Simulation summary

| compound | space group | theory | result |
|---|---|---|---|
| orthorhombic CdHg₂S₃SeZn | Pmm2 | DFT-HSE06 | calculated smallest direct gap 0.96 eV |
| trigonal C₂Li₂Pt | P-3m1 | DFT-HSE06 | calculated smallest direct gap 0.69 eV; mass per unit volume 5.77 g cm⁻³ |
| tetragonal CdMg₂Sb₆ | I4₁22 | DFT-HSE06 | calculated smallest direct gap 0.68 eV |
| triclinic As₂Ga₄O₁₁ | P1 | DFT-HSE06 | calculated smallest direct gap 4.02 eV |